First-principles data

| Compound | Space group | Theory | Unscreened plasma energy of the conduction electrons [eV] | Smallest principal Drude plasma energy ħω_p [eV] | Lowest bulk plasmon energy [eV] | Solar absorptance αs (opaque) [%] | Luminous transmittance of a 10 nm thick film [%] | Spectral width of the hyperbolic regime [eV] |
|---|---|---|---|---|---|---|---|---|
| Sc6RuSb2 | P-62m | r2SCAN | 1.75 | 1.59 | 14.84 | 50 | 39 | 0.00 |